First-principles data

formula	case	functional	remark	log10 of the net rate per site in s⁻¹, ignoring competing reactions (150 °C)	log10 of the net rate per site in s⁻¹, ignoring competing reactions (250 °C)	log10 of the net rate per site in s⁻¹, ignoring competing reactions (350 °C)
methylated a-SiO₂ slab modeling SiOCH, bearing 2.8 Si-CH₃ groups and 1.4 OH groups per nm²	reaction Ru(tmm)(CO)3 → Ru(tmm)(CO)2* + CO (Ru(tmm)(CO)3 = tricarbonyl(trimethylenemethane)ruthenium) at a full inhibitor layer of butyltrihydroxysilane (bound by Si(nBu)(OH)3 → SiC4H11O3* + H*; 2.8 per nm²), 1.45 nm² surface unit cell, gas-phase pressure of 10 Pa	transition-state theory on ωB97M-V//r2SCAN+rVV10	not checked against measurements; a surface atom is drawn up, over an unknown barrier; an unconfirmed saddle; one patch of a glass that a learned potential made; the slab may have a lower form; with estimated vibrations	-14.9	-12.1	-10.3